Computed values

At the r2SCAN molecular dynamics level, one impact of a neutral 35 eV Ar atom on amorphous Si<sub>3</sub>N<sub>4</sub> with NH<sub>2</sub> and NH (rearranged configuration) (incident along the normal, aimed at a point 0.1 Å from the highest Si atom, on a line that passes 0.60 Å from H 0.7 Å above the top and 0.66 Å from N at the top, slab at 0 K, at the moment of the greatest force on the projectile) (remark: the total energy wasn't well conserved; one trajectory, not a mean; a learned potential made the glass) shows a kinetic energy of the projectile of 18.69 eV.
According to r2SCAN molecular dynamics, one impact of a neutral 50 eV Xe atom on bare Si(100), with buckled dimers (p(2×2)) (incident along the normal, on a line that passes 1.79 Å from Si at the top and 0.84 Å from Si 1.4 Å below the top, slab at 0 K, depths below the host's highest atom, negative above it) (remark: one trajectory, not a mean) has a kinetic energy carried by the projectile 48.9 fs into the trajectory of 31.74 eV, a kinetic energy carried by the projectile 175 fs into the trajectory of 3.12 eV, a kinetic energy carried by the projectile 457 fs into the trajectory of 1.14 eV, a kinetic energy carried by the projectile 751 fs into the trajectory of 0.92 eV and a kinetic energy carried by the projectile 1045 fs into the trajectory of 1.32 eV.